DFT results

Compound; Symmetry; System; Theory; Remark; Result
Na3LiS4; P-3m1; -2.4% biaxial strain in the (0001) plane; vdW-DF-cx; -; hole mass (harmonic mean over directions) 1.420 m_e
Pb3SnTi2O9; Cmmm; -; mBJ; doubtful; hole mass (harmonic mean over directions) 0.632 m_e
GeSi5N8; I-4, #82; -0.8% biaxial strain in the (001) plane; DFT-LDA; doubtful; hole mass (harmonic mean over directions) 1.289 m_e
In2Al3NP4; Cm, #8; +1% biaxial strain in the (010) plane; GGA-PBEsol; -; "hole mass (harmonic mean over directions) 0.418 m_e; energy relative to the unstrained cell 2.159 meV/atom; mean in-plane stress, positive in tension 1.789 GPa"
MgGaAlO4; Imma; -1.5% biaxial strain in the (001) plane; GGA-PBEsol; doubtful; hole mass (harmonic mean over directions) 1.931 m_e
SnGe2Si2; Cm, #8; -; GGA-PBEsol; doubtful: the gap is so narrow that the bands may be inverted; hole mass (harmonic mean over directions) 0.085 m_e
Ga6AlSb7; Imm2, #44; at 6 GPa; r2SCAN meta-GGA; -; hole mass (harmonic mean over directions) 0.125 m_e
sodium iodide (NaI); Fm-3m, #225; -0.5% biaxial strain in the (111) plane; TPSS; -; "hole mass (harmonic mean over directions) 0.811 m_e; energy relative to the unstrained cell 0.296 meV/atom; mean in-plane stress, positive in tension -0.136 GPa"
Sn2O3; P21/c; -; GGA-PBE; -; hole mass (harmonic mean over directions) 1.576 m_e
GaBP2; R3m; -1.6% biaxial strain in the (0001) plane; GGA-PBE; doubtful: the gap is so narrow that the bands may be inverted; hole mass (harmonic mean over directions) 0.269 m_e
GaAl4P4As; R3m; at 8 GPa; GGA-PBEsol; -; hole mass (harmonic mean over directions) 0.342 m_e
Cu2Cd3P10; R3m, #160; +1% uniaxial strain along [1-100]; rSCAN; doubtful; hole mass (harmonic mean over directions) 0.329 m_e